Simulation summary

According to DFT (PBEsol), S substituting for O (site 2 of 3) in Mn4SnO8 (C2/m) (1 in 16) (remark: not the ground state) has a net spin moment of the cell of 32 μB and a largest spin moment on one atom of 3.422 μB. At the DFT (PBEsol) level, a germanium atom occupying an antimony lattice site (Ge(Sb)) in tetragonal Sn2LaSb (P4/mmm) (1 out of 8) shows a substitution energy of 0.36 eV. At the DFT (PBEsol) level, monoclinic Hf3C2O (C2/m) shows a volume of 12.0 Å³/atom. At the PET-OMat-S (machine-learned potential) level, orthorhombic IrZrHf2N (Cmcm) shows a bulk modulus of 174 GPa. According to DFT (r2SCAN), triclinic SnInPt2Ba (P-1) has a lattice constant a of 4.706 Å, a lattice constant b of 4.889 Å and a lattice constant c of 10.61 Å. According to DFT (r2SCAN), a (001)-oriented tetragonal Co4SrGe6 surface (I-42m) (8.5 Å thick) has a surface energy of 1.18 J/m2. According to rVV10, a lithium atom occupying a zinc lattice site (Li(Zn)) in monoclinic ZnSnCdO3 (P2_1/m) (1 out of 4) has a calculated widest gap near the Fermi level of 0.272 eV and a calculated gap between filled and empty levels of 0.000 eV. At the PBEsol+SOC level, a (10-10)-oriented trigonal CrLiCs2Br6 surface (P-3m1) (6.4 Å thick) shows a calculated band gap of 1.47 eV. At the hybrid DFT (HSE06) level, orthorhombic Au2Ca (Imma) shows a density of states within about 0.4 eV of the Fermi level of 0.276 states/eV per atom. At the DFT (r2SCAN) level, a sheet of VSe2H shows an ionization potential of 6.11 eV. At the hybrid DFT (HSE06) level, As substituting for N in pyrite-type GeN2 (Pa-3) (12.5% As) shows a lattice constant a of 4.911 Å, a mean distance from the doped site to its nearest neighbour of 1.826 Å and a change in volume per atom of 17.31 %. According to vdW-DF-cx, Mo2RuAl5 (P4/mmm) has a density of states within about 0.4 eV of the Fermi level of 0.728 states/eV per atom. At the mBEEF level, tetragonal ZnZr5 (P4/mmm) (remark: doubtful: it includes the strain energy of another functional's geometry) shows a formation energy of -0.08 eV/atom. According to hybrid DFT (HSE06), a (110)-oriented orthorhombic CuAgLa2 surface (Pmc2_1) (11.0 Å thick) (remark: doubtful: it includes the strain energy of another functional's geometry) has a surface energy of 0.99 J/m2. At the DFT (r2SCAN) level, a neutral phosphorus-on-antimony antisite (P(Sb)) (site 2 of 4) in triclinic Al2GaPSb2 (P1) (24-atom supercell, elemental reference states) shows a formation energy of -0.81 eV. According to DFT (LDA), Sn substituting for Ta in TaSi2 (P3212) (1 in 9) has a density of states within about 0.4 eV of the Fermi level of 0.322 states/eV per atom.